Calculated properties

AgAlPt3O8 (silver aluminum platinum oxide) (space group R3m), -1% (0001) biaxial strain by PBEsol -> electron effective mass m* 1.00 m0
CSi2O6 (space group C2) by WC -> electron effective mass m* 0.77 m0
BaPbTi2O6 (space group P4/mmm), on the lattice of BaPbSn2O6 by r2SCAN+rVV10 (remark: doubtful) -> electron effective mass m* 0.74 m0
ordered Ge0.5Si2.5N4 (space group I-4), -0.8% (001) biaxial strain by LDA -> electron effective mass m* 0.61 m0
HfSi3O8 (space group C2) by PBE -> electron effective mass m* 0.61 m0
R-phase BFO, +0.75% (0001) biaxial strain by TPSS -> electron effective mass m* 5.32 m0
LaYSc2O6 (lanthanum yttrium scandium oxide) (space group Cm), (001) in-plane biaxial strain of +2%, no out-of-plane cell relaxation by vdW-DF-cx -> electron effective mass m* 1.50 m0
Na2AuCuO4 (sodium gold copper oxide) (space group Amm2) by mBJ -> electron effective mass m* 1.74 m0
In3ScO6 (space group R3) by RPBE -> electron effective mass m* 0.27 m0
Mg3SeTe2 (space group Imm2) by PBEsol -> electron effective mass m* 0.17 m0
InGa2AlO6 (indium gallium aluminum oxide) (space group R3), -1.5% (0001) biaxial strain by WC -> electron effective mass m* 0.24 m0
InAl2N3 (space group Cmc21) by PBEsol -> electron effective mass m* 0.23 m0